crystal & case & theory & In–P(leaving group) distance [Å] & modulus of the imaginary frequency ω$_{i}$ [cm^-1] \\
\hline
fifth transition state in the aqueous oxidation of the In-P bond of In(OH)2(H2O)-PH2 (a cluster model of InP) by H2O2 & 2 further explicit waters, etchant at 1 mol/L, multistep oxidation; at this point: 2 H transfers & B3LYP-D4/C-PCM & 2.555 & 384 \\
the second transition state in the aqueous cleavage of the In-P bond of In(OH)2(H2O)-PH2 (a cluster model of InP) by acid hydrolysis with H3O⁺ & 2 further explicit waters, etchant at 1 mol/L, hydrolysis; at this point: In-P breaks & B3LYP-D4/C-PCM & 3.658 & 53 \\
TS-1 of the aqueous oxidation of the In–P bond of In(OH)$_{2}$(H$_{2}$O)–PH$_{2}$ (cluster representing InP) by H$_{2}$O$_{2}$ & 4 further explicit waters, etchant at 1 mol/L, multistep oxidation; at this point: P-O forms, O-O breaks and 2 H transfers & B3LYP-D4/C-PCM & 2.524 & 533 \\